{"formula": "KPO2H2", "sg": "C2/c", "case": "neutral O vacancy defect, 24-atom cell", "xc": "MN12-SX", "calculated widest gap near the Fermi level [eV]": 4.484, "calculated gap between filled and empty levels [eV]": 4.484}
{"formula": "SrCdSbBr", "sg": "R-3m", "case": "neutral H in an interstitial position, 32-atom cell", "xc": "r²SCAN+D3(BJ)", "largest shift of a host atom [Å]": 0.247}
{"formula": "AgIn4SbSe8", "sg": "R3m", "case": "neutral Se vacancy defect (next to 3 In and 1 Sb), 28-atom cell, from the pure elements", "xc": "DFT (PBEsol)", "formation energy [eV]": 1.10}
{"formula": "Yb2CN2O2", "sg": "P-3m1", "case": "S substituting for N, 1 in 8", "xc": "DFT (PBEsol)", "density of states within about 0.4 eV of the Fermi level [states/eV per atom]": 3.537}